Calculated properties

At the ωB97X-D3(BJ) level, the gas-phase reaction HfCl4 + SiF(OH)(OSiH3)2 → Hf(OSiF(OSiH3)2)Cl3 + HCl (second reactant: a molecular model of a silanol beside a fluoride; surface modeled: silica) shows a first reactant's reacting Hf–Cl bond length of 2.31 Å, a Hf–Cl Mayer bond order in the first reactant (reacting bond) of 1.17, a Hf partial charge in the first reactant (Hirshfeld scheme) of 0.66 e, a second reactant's reacting H–O bond length of 0.96 Å and a H-O Mayer BO (reacting bond, reactant 2) of 0.93. According to ωB97X-D3(BJ), the reactant complex of the gas-phase reaction HfCl4 + cyclo[NHSiH2NHSiH2] → Hf(NHSiH2NHSiH2Cl)Cl3 (singlet; second reactant: a molecular model of a silazane ring of two Si; surface modeled: silicon nitride) has a scissile Hf–Cl bond distance of 2.35 Å, a Mayer bond order of the Hf–Cl bond broken in the reaction of 1.05, a scissile Si–N bond distance of 1.80 Å, a Mayer bond order of the Si–N bond broken in the reaction of 0.88, a Hf-N bond distance (bond that forms during the reaction) of 2.33 Å and a MBO of the Hf–N bond that forms in the reaction of 0.42. At the ωB97X-D3(BJ) level, an intermediate of the gas-phase ligand exchange HfCl4 + Al(N(CH3)2)3 → Hf(N(CH3)2)Cl3 + Al(N(CH3)2)2Cl (spin singlet, original and newly formed bonds coexisting) shows a scissile Hf–Cl bond distance of 2.69 Å, a Mayer bond order of the Hf–Cl bond broken in the reaction of 0.43, a scissile Al–N bond distance of 1.89 Å, a Mayer bond order of the Al–N bond broken in the reaction of 0.72, a Hf-N bond distance (bond that forms during the reaction) of 2.36 Å and a MBO of the Hf–N bond that forms in the reaction of 0.49. According to PBE0-D3(BJ), gaseous HfCl3(OMe) has a r(Hf-Cl) between the central atom and the ligand of 2.326 Å, a r(Hf-O) between the central atom and the ligand of 1.860 Å, an IAO atomic charge at the Hf center of 1.33 e and a Bader partial charge on the Hf centre of 2.50 e.